Calculated properties

Compound & Method & Remark & Cahill-Pohl minimum thermal conductivity at 300 K [W/(m K)] & Cahill-Pohl minimum thermal conductivity at high temperature [W/(m K)] & Longitudinal speed of sound [km/s] & Transverse speed of sound [km/s] \\
\hline
amorphous Zn67Al33 oxide & r²SCAN+rVV10 & a learned potential made the glass & 1.0 & 1.2 & 5.54 & 2.81 \\
amorphous Hf80Al15Zr5 oxynitride with 27% N & r²SCAN+rVV10 & a learned potential made the glass & 0.95 & 1.1 & 5.04 & 2.60 \\
a-Hf₀.₇₇Si₀.₁₅Zr₀.₀₈OxNy (N/(N+O) = 0.22) & r²SCAN+rVV10 & a learned potential made the glass & 0.88 & 0.96 & 4.64 & 2.45 \\
a-HfO₂-Lu₂O₃ (33.3 mol% Lu₂O₃, balance HfO₂) & r²SCAN+rVV10 & a learned potential made the glass & 0.82 & 0.89 & 4.38 & 2.35 \\
amorphous Ge46S54 & r²SCAN+rVV10 & a learned potential made the glass; its conductivities tend to be high & 0.46 & 0.47 & 3.35 & 1.88 \\
a-In₀.₄₆Ga₀.₂₇Zn₀.₂₇O₁.₃₆₅ & r²SCAN+rVV10 & a learned potential made the glass & 0.94 & 1.1 & 5.13 & 2.58 \\
a-SnO₂-In₂O₃-WO₃ (24.4 mol% WO₃ and 22 mol% In₂O₃, balance SnO₂) & r²SCAN+rVV10 & a learned potential made the glass & 0.84 & 0.91 & 4.50 & 2.37 \\
amorphous Nb₂O₅-doped HfO₂ (19.8 mol% Nb₂O₅) & r²SCAN+rVV10 & a learned potential made the glass & 0.89 & 0.98 & 4.73 & 2.48 \\
a-Al₂O₃-ZnO-SiO₂ (39.9 mol% Al₂O₃ and 8.4 mol% SiO₂, balance ZnO) & r²SCAN+rVV10 & a learned potential made the glass & 1.2 & 1.5 & 6.57 & 3.49 \\
a-Hf₀.₄₈Y₀.₂Al₀.₁₇La₀.₁₅OxNy (N/(N+O) = 0.5) & r²SCAN+rVV10 & a learned potential made the glass & 0.85 & 0.93 & 4.83 & 2.50 \\
a-As₃₉Ge₆Te₅₅ & r²SCAN+rVV10 & a learned potential made the glass; its conductivities tend to be high & 0.25 & 0.26 & 2.26 & 1.22 \\
amorphous Ge16Se57S27 & r²SCAN+rVV10 & a learned potential made the glass; its conductivities tend to be high & 0.25 & 0.25 & 2.14 & 1.13 \\
a-S₄₅Si₅Te₅₀ & r²SCAN+rVV10 & a learned potential made the glass; its conductivities tend to be high & 0.26 & 0.27 & 2.30 & 1.20 \\
amorphous Ge28Se55Te17 & r²SCAN+rVV10 & a learned potential made the glass; its conductivities tend to be high & 0.25 & 0.25 & 2.20 & 1.18 \\
a-Ge₄₉Se₄₀Te₁₁ & r²SCAN+rVV10 & a learned potential made the glass; its conductivities tend to be high & 0.35 & 0.36 & 2.76 & 1.53 \\
a-Si₀.₄₅C₀.₂₅N₀.₃ (density 2.381 g/cm³) & r²SCAN+rVV10 & a learned potential made the glass & 1.4 & 2.0 & 9.23 & 5.86 \\